Calculations on NaLiAu2Pb2Te4 (P2) (-3% uniaxial strain along [100]) with DFT (r2SCAN) (remark: without LO-TO splitting) yield a highest zone-center phonon frequency of 221 cm⁻¹. Calculations on Ca6SnPbNF (F-43m) with SevenNet-0 (machine-learned potential) yield a lowest optical phonon at the zone centre (negative if imaginary) of 42.46 cm⁻¹. Calculations on Rb3SeO4H (P-43m) with DFT-PBEsol yield an elastic constant C44 of 13.96 GPa, a Poisson's ratio (Hill average) of 0.271, a longitudinal speed of sound in a polycrystal of 3.421 km/s, a transverse speed of sound in a polycrystal of 1.918 km/s and an elastic Debye temperature of 228.1 K. With DFT (r2SCAN), we obtain for Ba2Co3IrAs4 (C222) a volume of 20.1 Å³ per atom. Calculations on Nb2Ge3 (I4/mmm) with DFT (r2SCAN) yield a resistivity from phonons at 300 K (in the basal plane) of 71.16 μΩ cm, a resistivity from phonons at 300 K (along c) of 28.20 μΩ cm, an electron-phonon coupling constant λ of 0.619 and an electrons' mean free path at 300 K of 4.293 nm. Calculations on Sc2GaAlN4 (P2/m) with TM (remark: doubtful: it includes the strain energy of another functional's geometry) yield a formation energy of -1.32 eV per atom. Calculations on SnGe5Si2 (Pmm2) with DFT-PBEsol yield a density of states within about 0.2 eV of the Fermi level of 0.020 states/eV per atom. Calculations on W2MoGeC4 (P3m1) (-0.5% biaxial strain in the (11-20) plane) with DFT (LDA) yield a density of states within about 0.2 eV of the Fermi level of 0.537 states/eV per atom.